zirconium diselenide, atomically thin sheet by HSE06@PBE → electron affinity 4.7 eV